First-principles data

| compound | symmetry | functional | remark | bulk modulus B_0 [GPa] | lab value |
|---|---|---|---|---|---|
| CsRbS | R-3m | DFT-PBEsol | - | 16 | - |
| Ag₂SiSTe₂ | No. 36 | PET-OMat-S (machine-learned potential) | - | 40 | - |
| Ti₂CSb | No. 166 | PET-OMat-S (machine-learned potential) | - | 124 | - |
| AlMo₇ | No. 123 | hybrid DFT (HSE06) | - | 255 | - |
| Sc₃Ag₂ | No. 164 | PET-OMat-S (machine-learned potential) | - | 66 | - |
| AlGeTe₂ | No. 166 | hybrid DFT (HSE06) | - | 58 | - |
| Sr₂SI₂ | No. 166 | rVV10 | - | 22 | - |
| Cu₂InAlS₂Se₂ | No. 1 | HISS | - | 71 | - |
| calcium sulphate (CaSO₄) | No. 141 | DFT-PBEsol | - | 78 | CaSO4 (anhydrite, Cmcm): bulk modulus 54 GPa |
| H₄SnNI₃ | No. 146 | GAM | - | 9 | - |
| gallium orthophosphate (GaPO₄) | No. 82 | DFT-PBEsol | - | 24 | - |
| Ga₂SbN₂As | No. 156 | DFT-PBEsol | - | 90 | - |
| MoIrGeSi | No. 99 | PET-OMat-S (machine-learned potential) | - | 204 | - |
| Sr2Si3Ge | Pmm2 | DFT-PBEsol | - | 49 | - |
| Nb₅W₃ | No. 155 | hybrid DFT (HSE06) | - | 225 | - |
| NiCuS₂ | No. 115 | rVV10 | - | 36 | - |
| In₂Ga₂SeS₂Te | No. 8 | rVV10 | - | 30 | - |
| Rb2LaBiTeS3 | Pm | PET-OMAD-S (machine-learned potential) | - | 30 | - |
| Sc2Ag3 | I4/mmm | hybrid DFT (HSE06) | - | 88 | - |
| TaMoW₂ | No. 225 | DFT (r2SCAN) | - | 279 | - |
| BNbO₄ | No. 141 | DFT (r2SCAN) | - | 280 | - |
| ZrCoPtZn | No. 216 | DFT-PBEsol | - | 177 | - |
| Ba2GaBiO6 | Fm-3m | MACE-MPA-0+D3(BJ) (machine-learned potential) | - | 122 | - |
| Lu2Sc4TaO12 | P1 | MACE-MPA-0 (machine-learned potential) | - | 156 | - |
| MgLaCuGa₂ | No. 119 | DFT-PBEsol | - | 74 | - |
| Lu₂Ni₂Te | No. 187 | DFT-PBEsol | - | 88 | - |
| PdNi2In | P4/mmm | DFT-PBEsol | - | 174 | - |
| In₄NP₂As | No. 8 | MACE-MPA-0 (machine-learned potential) | - | 70 | - |
| Cd₆Zn₂SSe₇ | No. 156 | Stillinger-Weber (force field) | - | 58 | - |
| Mg₂CdSc₆Ga₃ | No. 65 | PET-OMat-S (machine-learned potential) | - | 62 | - |
| YLa2Al2 | Cmmm | PET-MAD-S 1.6 (machine-learned potential) | doubtful: it relaxed to a cell whose proportions differ from the given one's by over 8% | 41 | - |
| Hf₂N₂Se | No. 194 | DFT-PBEsol | - | 173 | - |